[DFT-r2SCAN] NiPd4 (space group No. 139): shear elastic modulus = 67 GPa, Young's modulus E = 180 GPa
[DFT-r2SCAN] Fe2Co5Si (space group No. 123): shear elastic modulus = 100 GPa, Young's modulus E = 259 GPa
[r²SCAN+U] Ba3NiO4 (space group R-3): shear elastic modulus = 34 GPa, Young's modulus E = 90 GPa
[DFT-r2SCAN] CuGa2AsTe2 (space group No. 119): shear elastic modulus = 33 GPa, Young's modulus E = 83 GPa